Computed values

Compound	Symmetry	Case	Functional	Remark	Electron affinity [eV]
monoclinic HgTe4Zn3	Cm	(0 1 0) slab, 6.5 Å film	PBEsol+D3(BJ)	-	3.6
Ge2Si3	C2/c	(110) surface, 4.7 Å film, hydrogen-capped	r2SCAN	-	2.6
rhombohedral Cs4H5K	R-3m	(11-20) slab, 8.6 Å film	LDA	doubtful: the pseudopotential, basis or grid may have caused an error	0.5
orthorhombic S2SnSr	Pmn2_1	(1 0 0) slab, 10.4 Å film	HSE12	-	3.0